Calculated properties

At the the study of doping limits (r²SCAN, against HSE06's band edges) level, C12A7 [I-4, #82] shows a n-type doping limit below the conduction-band bottom of -0.63 eV and a p-type doping limit above the valence-band top of 1.19 eV.

According to the study of doping limits (r²SCAN, against HSE06's band edges), YBiO4 [P2/c] has a n-type doping limit below the conduction-band bottom of -0.26 eV and a p-type doping limit above the valence-band top of 1.22 eV.

According to the study of doping limits (r²SCAN+rVV10, against HSE06's band edges), P2 Pd1 Rb2 [Cmcm, #63] has a n-type doping limit below the conduction-band bottom of -0.449 eV and a p-type doping limit above the valence-band top of -0.62 eV.

At the the study of doping limits (r²SCAN, against HSE06's band edges) level, Ga2 In1 N3 [Cmc21, #36] shows a n-type doping limit below the conduction-band bottom of -1.40 eV and a p-type doping limit above the valence-band top of 0.07 eV.

At the the study of doping limits (r²SCAN+rVV10, against HSE06's band edges) level, Bi2 Ge1 Se4 [R3m, #160] shows a n-type doping limit below the conduction-band bottom of 0.41 eV and a p-type doping limit above the valence-band top of 0.38 eV.

According to the study of doping limits (r²SCAN, against HSE06's band edges), AgZnGaS3 [Cm] has a n-type doping limit below the conduction-band bottom of 0.53 eV, a p-type doping limit above the valence-band top of 0.07 eV and a higher doping limit of 0.53 eV.

According to the study of doping limits (r²SCAN, against HSE06's band edges), hexagonal zinc sulphide has a n-type doping limit below the conduction-band bottom of 0.20 eV and a p-type doping limit above the valence-band top of -0.44 eV.

At the the study of doping limits (r²SCAN+rVV10, against HSE06's band edges) level, AgGaSnSe4 [I-4] shows a n-type doping limit below the conduction-band bottom of 0.592 eV and a p-type doping limit above the valence-band top of 0.48 eV.

At the the study of doping limits (r²SCAN, against HSE06's band edges) level, lithium metasilicate [Cmc21, #36] shows a n-type doping limit below the conduction-band bottom of 0.92 eV and a p-type doping limit above the valence-band top of 1.06 eV.

At the the study of doping limits (r²SCAN, against HSE06's band edges) level, As4 Cd1 Ga2 Si1 [I-42m, #121] shows a n-type doping limit below the conduction-band bottom of 0.20 eV and a p-type doping limit above the valence-band top of 0.22 eV.

At the the study of doping limits (r²SCAN+rVV10, against HSE06's band edges) level, Ge3Te2S [P-3m1] shows a n-type doping limit below the conduction-band bottom of 0.68 eV and a p-type doping limit above the valence-band top of -0.69 eV.

At the the study of doping limits (r²SCAN, against HSE06's band edges) level, Mg2CdSeS2 [Cmc21] shows a n-type doping limit below the conduction-band bottom of -0.23 eV and a p-type doping limit above the valence-band top of 0.20 eV.

According to the study of doping limits (r²SCAN, against HSE06's band edges), magnesium diselenite [Pbcn, #60] has a n-type doping limit below the conduction-band bottom of 1.45 eV and a p-type doping limit above the valence-band top of 0.64 eV.

According to the study of doping limits (r²SCAN+rVV10, against HSE06's band edges), Dy2Se2S [Immm] has a n-type doping limit below the conduction-band bottom of -1.05 eV and a p-type doping limit above the valence-band top of 0.69 eV.

According to the study of doping limits (r²SCAN+rVV10, against HSE06's band edges), Br12 Ca7 Te1 [R-3, #148] has a n-type doping limit below the conduction-band bottom of -0.121 eV and a p-type doping limit above the valence-band top of 1.49 eV.

According to the study of doping limits (r²SCAN, against HSE06's band edges), Ca1 O6 Sn1 Te1 [P312, #149] has a n-type doping limit below the conduction-band bottom of 0.23 eV and a p-type doping limit above the valence-band top of 2.07 eV.